DFT results

- SrZn2F6 (space group P-31m), (11-20) surface, ending in 2 F over F, from the bulk band edges: HSE06 ionization potential 9.70 eV
- monoclinic IrVO5 (space group C2/c), (001) surface, outermost layer a half-occupied layer of Ir, subsurface O: r²SCAN E_surf 1.08 J/m2
- Rh0.083Sb1.917Te3 (space group R-3m), disordered solid solution: r2SCAN+rVV10 volume 32.5 Å³ per atom
- orthorhombic tungsten hemicarbide (W2C) (space group Pnnm): r²SCAN DOS(EF) (with SOC) 0.47 per eV per atom, spin-orbit-corrected cohesive energy E_coh 7.58 eV/atom [lab value: W2C (hexagonal): cohesive energy 8.44 eV per atom (atomization energy from thermochemical data at 298 K)]